Simulation summary

Calculations on a free-standing (-111) film of 6 cation layers cut from monoclinic (P21/c) HfO2 (bare, doped with 2 Dy for Hf and 1 O vacancy per 44 Å² cell, dopants in the second cation layer) with r2SCAN on r2SCAN+rVV10 geometries (remark: not checked against measurements; includes a move of the O vacancy to the surface) yield an E_sol(Dy) per Dy, bixbyite Dy2O3 absorbed, monoclinic HfO2 expelled of 0.317 eV per Dy and a doping-induced shift of the dopant-side vacuum level relative to the far-side vacuum level of -0.40 eV.
With one-shot HSE06 on r2SCAN+rVV10 orbitals and geometries, we obtain for a free-standing (100) film of 6 cation layers cut from polar orthorhombic (Pca21) Hf0.5Zr0.5O2 (polar axis c, Hf and Zr in alternate planes, 1×2 cell, bare, doped with 2 Dy for Hf and 1 O vacancy per 51 Å² cell, dopants in the outermost cation layer at the face with the lower vacuum level before doping) (remark: not checked against measurements; the doped film is only metastable) an E_sol(Dy) per Dy, bixbyite Dy2O3 absorbed, monoclinic HfO2 expelled of 0.213 eV per Dy.